Calculations on the reaction O-H* + O-InMe2* → (O)2InMe* + CH4 (later ligand exchange; following O-H* + InMe3 → O-InMe2* + CH4; the grafted In is bonded to one O of the surface) on amorphous SiO2 with 4.1 OH per nm² (1.45 nm² cell) with rev-vdW-DF2//r2SCAN+rVV10 (remark: not checked against measurements; includes a rearrangement after desorption; one patch of a glass that a learned potential made) yield a desorption energy E_des (gaseous product) of -0.16 eV.